{"formula": "amorphous Al2O3 surface with F at an areal density of 7.2 atoms/nm²", "case": "C atom (bonded to H, O and 2 C) of intact adsorbed AlMe2(OiPr), 0.90 nm⁻² coverage", "xc": "r2SCAN+rVV10", "remark": "one small patch, and a learned potential made the glass; the surface is metastable, as it has a lower form; a bond of the surface opens", "d_C-H [angstrom]": 1.10, "d_C-O [angstrom]": 1.48, "lower end of the C–C bond-length range [angstrom]": 1.51, "length of the longest carbon–carbon bond [angstrom]": 1.52, "Δz above the uppermost heavy atom of the adsorbate-free surface [angstrom]": 1.2}
{"formula": "NbAl3", "sg": "I4/mmm", "case": "D022 structure, in biaxial tension in (110), equal strains in the plane, free along its normal", "xc": "RPBE", "average in-plane true stress at 0.8% biaxial strain [GPa]": 2.39, "average in-plane true stress at 2% biaxial strain [GPa]": 5.66, "average in-plane true stress at 4% biaxial strain [GPa]": 10.2, "average in-plane true stress at 6% biaxial strain [GPa]": 13.9, "average in-plane true stress at 8% biaxial strain [GPa]": 16.6, "average in-plane true stress at 10% biaxial strain [GPa]": 18.8}
{"formula": "initially clean Al(100) after adsorption of 18.9 S atoms per nm²", "case": "1.27 nm² surface cell", "xc": "r2SCAN+rVV10", "remark": "a rebuilt layer, which a real surface needn't reach", "pre-modification mean Bader charge of surface Al that becomes bonded to 3 added S [e]": 0.00, "starting mean length of the surviving Al–Al back bonds at surface Al to which 3 added S will be bonded [angstrom]": 2.858, "average length of the unbroken Al–Al back bonds after surface modification, for surface Al atoms with 3 added S attached [angstrom]": 2.998}
{"formula": "polar orthorhombic Hf0.5Zr0.5O2 (space group Pca2_1) with 12.5% of the cations replaced by Y and 6.25% by Mo", "case": "stress-free, one Hf13Zr13Y4Mo2O64 SQS, homogeneous ferroelectric reversal along the tetragonal-mediated path", "xc": "HSE06 on r2SCAN+rVV10 geometries", "remark": "not checked against measurements; the tetragonal structure is distorted", "switching barrier Eb [meV per formula unit]": 18.5}